Computed values

Q: What does r2SCAN+rVV10 give for a single cobalt atom on the (100) face of niobium?
A: The shortest distance to an Nb atom at the most stable adsorption site is 2.52 angstrom, the elevation above the unadsorbed surface's outermost atom at the energetically lowest site is 1.40 angstrom, the net atomic charge from Bader analysis at the most stable site is -0.84 e and the abs(μ<sub>spin</sub>) on the adatom (Hirshfeld, lowest site) is 1.51 μB.